Simulation summary

r2SCAN+rVV10 gives an F atom (in F4P; bonded to P; F-P 1.60 Å; one of 2 alike) of reacted PF5 (split into F4HOP (with OH from the slab, with no bond to the surface) and F (on Si)) on hydroxylated α-cristobalite SiO2(101) (single silanols, 4.9 OH/nm²) (coverage 0.61 per nm²) (remark: other products may be lower) a Δz above the uppermost heavy atom of the adsorbate-free surface of 2.8 Å.